Simulation summary

Calculations on the P$_{\mathrm{Te}}$-H$_{\mathrm{i}}$ complex in zinc-blende cadmium telluride (charge 0, atom: Cd with 1 P at 2.54 Å and 3 Te at 2.87 Å, 2.5 Å from the defect) with HSE06 ΔSCF on r²SCAN geometries (remark: such values missed their lab check, which had only other elements) yield a Cd 3d core-level shift (CLS) referenced to the ideal bulk crystal of -0.18 eV.